Formula  Symmetry  Case  Theory  Remark  Result
Hf₁₂Ta₈Ga₁₁Ge  Amm2  -  r²SCAN  -  lattice constant a 10.86 Å; cell parameter along the b axis 13.64 Å; c-axis lattice parameter 7.880 Å
Sr2Au3Zn4Al  C222  Ag substituting for Au (5-fold site), 1 in 9  r²SCAN  doubtful: the cells may differ in a second way, such as a distortion that only some of them made, so their differences needn't come from the stated change  mean density of states in a window of roughly ±0.4 eV centred on E_F 0.420 states/eV per atom
Zn₆S₅Se  P31m  neutral zinc vacancy (VZn) (site 1 of 3), pure-element reservoirs, 36-atom supercell  r²SCAN  -  E_form 4.53 eV
SrSc₂TiO₆  Pmn2₁  -  SOGGA  -  calculated largest spacing between adjacent energy levels near the Fermi level 3.187 eV; calculated energy gap between occupied and unoccupied states 3.187 eV